Computed values

RbVWBr₆ (P2₁/m, no. 11)
functional: r²SCAN+U+rVV10
largest atomic magnetic moment: 2.50 μ_B
volume magnetization μ_0M: 0.00 T
ferromagnetic stabilization energy relative to the lowest competing magnetic order: -124 meV per magnetic atom

Nb4O5Cl8 (P2)
functional: r²SCAN+rVV10
mass density: 3.24 g/cc
atomization energy per atom: 5.21 eV/atom

spinel ZnFe2O4 (Fd-3m)
functional: r2SCAN meta-GGA
net magnetization: 0.00 Bohr magnetons per atom

KPbNbTcO6 (P4mm)
functional: r2SCAN meta-GGA
calculated minimum vertical gap between the valence and conduction bands: 1.05 eV

NaLaAs₂ (Cmcm, no. 63)
functional: DFT (PBE)
net magnetization: 0.00 Bohr magnetons per atom

corundum-type Mg₄Ta₂O₉
functional: r2SCAN meta-GGA
formation energy per atom: -3.10 eV/atom

NaTaSe₂ (P6₃/mmc, no. 194)
functional: r2SCAN meta-GGA
mass density: 7.45 g/cc
ΔE vs. competing phases: -10 meV/atom
atomization energy per atom: 4.62 eV/atom

PtIn (P2₁3, no. 198)
functional: DFT (PBE)
volume: 18.5 Å³ per atom

orthorhombic perovskite sodium uranate(V)
functional: r²SCAN+U
mass density: 7.27 g/cc
ΔE vs. competing phases: -59 meV/atom
experiment: density = 7.2 g/cm³ (orthorhombic CaTiO3 type, X-ray density, X-ray powder diffraction)

La₂ScMoO₆ (P2₁/c, no. 14)
functional: r2SCAN meta-GGA
mass density: 6.44 g/cc
ΔE vs. competing phases: 39 meV/atom
atomization energy per atom: 6.78 eV/atom

AlTiTaO₆ (P2, no. 3)
functional: r2SCAN meta-GGA
G-modulus: 124 GPa
elastic modulus: 317 GPa

U₄Al₂C₃ (P4/mmm, no. 123)
functional: DFT (PBE)
largest atomic magnetic moment: 2.21 μ_B
volume magnetization μ_0M: 0.00 T
spin polarization ratio at the Fermi energy (absolute value): 0.0 %
ferromagnetic stabilization energy relative to the lowest competing magnetic order: -4 meV per magnetic atom

Na₂MgMn₂O₆ (R3̄, no. 148)
functional: r²SCAN+U
formation energy per atom: -2.15 eV/atom

H₃B₇O₉ (R3, no. 146)
functional: DFT (PBE)
volume: 27.8 Å³ per atom

Re2Rh (Cmcm)
functional: r2SCAN meta-GGA
formation energy per atom: -0.15 eV/atom

K2CaY2Se5 (R3m), compare: mixture
functional: DFT (PBEsol)
volume calculated with the PBEsol functional: 27.80 Å³ per atom
formation energy calculated with the PBEsol functional: -1.792 eV/atom

Rb2Tl3Mo2I11 (Cm)
functional: r2SCAN meta-GGA
largest atomic magnetic moment: 2.23 μ_B
volume magnetization μ_0M: 0.00 T
ferromagnetic stabilization energy relative to the lowest competing magnetic order: -44 meV per magnetic atom

Tl3CrMoCl9 (R3m)
functional: r2SCAN meta-GGA
largest atomic magnetic moment: 2.62 μ_B
volume magnetization μ_0M: 0.00 T
ferromagnetic stabilization energy relative to the lowest competing magnetic order: -26 meV per magnetic atom

CoMn₂F₆ (P3̄1m, no. 162), element: Mn
functional: r²SCAN+U+V (U and V by linear response)
largest magnetic moment on any atom calculated with r2SCAN+U+V: 4.29 μ_B

AgMnTiI₆ (P312, no. 149)
functional: r²SCAN+U+rVV10
mass density: 5.25 g/cc
ΔE vs. competing phases: 11 meV/atom

Y₂HfO₄Cl₂ (I4/mmm, no. 139)
functional: HSE06 hybrid DFT
calculated energy gap: 5.64 eV

K₂Si₂O₅ (potassium disilicate) (Cm, no. 8)
functional: r2SCAN meta-GGA
mass density: 2.61 g/cc
atomization energy per atom: 5.45 eV/atom
experiment: K2Si2O5 (amorphous): density = 2.468 g/cm³

RbMnO2 (Cmcm)
functional: r²SCAN+rVV10
G-modulus: 17.4 GPa
elastic modulus: 45.3 GPa

LiCaBO₃ (lithium calcium borate) (P6̄, no. 174)
functional: HSE06 hybrid DFT
calculated minimum vertical gap between the valence and conduction bands: 6.11 eV